First-principles data

## LuMgPdIn4 (P4/mmm)
GGA-PBEsol results
volumetric mass density: 8.28 g cm⁻³
Fermi-level density of states: 0.33 per eV per atom

## NaGa(SO4)2 (C2/m)
r²SCAN results
volumetric mass density: 3.31 g cm⁻³
energy above the convex hull of competing phases: -10 meV per atom
E_coh: 4.45 eV atom⁻¹

## LuCuZnSe3 (Cmc2_1)
r²SCAN results
volumetric mass density: 6.60 g cm⁻³
energy above the convex hull of competing phases: 92 meV per atom
E_coh: 3.98 eV atom⁻¹

## NbS2Br2 (C2/m)
r²SCAN+D4 results
volumetric mass density: 4.25 g cm⁻³
energy above the convex hull of competing phases: -47 meV per atom

## LaSiH (Cmcm)
r²SCAN results
volumetric mass density: 5.10 g cm⁻³
Fermi-level density of states: 0.15 per eV per atom

## K2GeCl6 (P-3m1)
r²SCAN+rVV10 results
volumetric mass density: 2.65 g cm⁻³
energy above the convex hull of competing phases: 39 meV per atom
E_coh: 3.16 eV atom⁻¹

## scandium oxyhydroxide (ScO(OH)) (Pmn2_1)
optB86b-vdW results
volumetric mass density: 3.42 g cm⁻³
energy above the convex hull of competing phases: 9 meV per atom
measured: ScO(OH) (orthorhombic, Cmcm): density 3020 kg/m³, or 3.02 g/cm³

## Cs3H(SH)2 (P4/n)
r²SCAN+rVV10 results
volumetric mass density: 3.75 g cm⁻³
energy above the convex hull of competing phases: 49 meV per atom
E_coh: 2.73 eV atom⁻¹

## K2AlSi (P4/nmm)
r²SCAN results
volumetric mass density: 1.39 g cm⁻³
energy above the convex hull of competing phases: 37 meV per atom
E_coh: 2.57 eV atom⁻¹
Fermi-level density of states: 0.36 per eV per atom

## demicheleite-(Br) (BiSBr) (Pnma)
r²SCAN+rVV10 results
volumetric mass density: 6.50 g cm⁻³
energy above the convex hull of competing phases: -41 meV per atom
E_coh: 3.02 eV atom⁻¹
measured: density 6.83 g/cm³ (298 K, X-ray)

## LiIr2B (Fm-3m)
GGA-PBE results
volumetric mass density: 15.57 g cm⁻³
energy above the convex hull of competing phases: 355 meV per atom
E_coh: 5.66 eV atom⁻¹
Fermi-level density of states: 0.59 per eV per atom

## TcRuSi2 (Fm-3m)
GGA-PBE results
volumetric mass density: 8.25 g cm⁻³
energy above the convex hull of competing phases: 43 meV per atom
E_coh: 6.23 eV atom⁻¹
Fermi-level density of states: 0.56 per eV per atom